{"compound": "hexagonal pentatitanium trisilicide (Ti5Si3)", "space_group": "No. 193", "system": "tin dopant on a titanium site, lowest-energy inequivalent site", "method": "r2SCAN", "remark": "not checked against measurements", "solution energy (against bulk Sn and bulk Ti) [eV]": 2.18}
{"compound": "Ti atom inserted into amorphous Ta75Si25", "system": "atom relaxed after insertion at the largest voids, unweighted mean over sites", "method": "r2SCAN", "remark": "not checked against measurements; a learned potential made the glass", "solution energy (against bulk Ti) [eV]": 1.07}
{"compound": "amorphous Si3N4", "system": "one H2 molecule, at one cell's lowest site, centred 2.39 Å from the nearest atom of the undisturbed glass, closest contact H to N 2.24 Å", "method": "r2SCAN on r2SCAN+rVV10 geometries", "remark": "not checked against measurements; a learned potential made the glass; for the intact gas, which may also react with the glass", "solution energy (from the free gas, negative if bound) [eV]": 0.47}
{"compound": "orthorhombic molybdenum hemicarbide (Mo2C)", "space_group": "No. 60", "system": "interstitial nickel", "method": "PBEsol on r2SCAN geometries", "remark": "not checked against measurements", "solution energy (against bulk Ni) [eV]": 3.10}
{"compound": "orthorhombic nickel monosilicide (NiSi)", "space_group": "No. 62", "system": "manganese dopant on a nickel site", "method": "RPBE on r2SCAN geometries", "remark": "not checked against measurements", "solution energy (against bulk Mn and bulk Ni) [eV]": 0.39}
{"compound": "cubic titanium(IV) carbide (TiC)", "space_group": "No. 225", "system": "zinc dopant on a carbon site", "method": "PBEsol on r2SCAN geometries", "remark": "not checked against measurements", "solution energy (against bulk Zn and diamond) [eV]": 3.31}
{"compound": "Sn atom inserted into amorphous Ta75Si25", "system": "atom relaxed after insertion at the largest voids, unweighted mean over sites", "method": "PBEsol on r2SCAN geometries", "remark": "not checked against measurements; a learned potential made the glass", "solution energy (against bulk Sn) [eV]": 1.92}
{"compound": "hydrogenated amorphous silicon-carbon alloy (a-SiC:H) with 42 at.% H (model composition Si40C44H60)", "system": "one HCl molecule, lowest-energy site in one cell, centered 2.44 Å from the nearest atom of the pristine glass, shortest H–H contact 1.39 Å", "method": "PBE0-D3(BJ) on r2SCAN+rVV10 geometries", "remark": "not checked against measurements; the glass is a bond-switching model; for the intact gas, which may also react with the glass", "solution energy (from the free gas, negative if bound) [eV]": -0.31}
{"compound": "non-crystalline AlN", "system": "one H2 molecule, most favorable site in one cell, center to nearest glass atom 2.37 Å before insertion, shortest contact after insertion 2.21 Å for H–N", "method": "r2SCAN+rVV10", "remark": "not checked against measurements; a learned potential made the glass; for the intact gas, which may also react with the glass", "solution energy (from the free gas, negative if bound) [eV]": 0.14, "zero-point correction to the solution energy [eV]": 0.13}
{"compound": "TiSi2", "space_group": "Fddd", "system": "Ni on Si's site", "method": "optB86b-vdW on r2SCAN geometries", "remark": "not checked against measurements", "solution energy (against bulk Ni and bulk Si) [eV]": 1.09}
{"compound": "Si28B6P4O75 model of BPSG with three B and two P for every 14 Si", "system": "one Ar atom, most favorable site in one cell, center to nearest glass atom 3.09 Å before insertion, shortest contact after insertion 3.17 Å for Ar–O", "method": "rev-vdW-DF2 on r2SCAN+rVV10 geometries", "remark": "not checked against measurements; the glass is a bond-switching model", "solution energy (from the free gas, negative if bound) [eV]": -0.23}
{"compound": "cubic titanium(III) nitride (TiN)", "space_group": "No. 225", "system": "interstitial tungsten", "method": "PBEsol on r2SCAN geometries", "remark": "not checked against measurements", "solution energy (against bulk W) [eV]": 11.59}